Calculated properties

At the r²SCAN level, a slab cut parallel to the (100) plane of CuBaSF (about 8 Å thick, with H for the outermost F) shows an E_vac − E_VBM of 3.6 eV.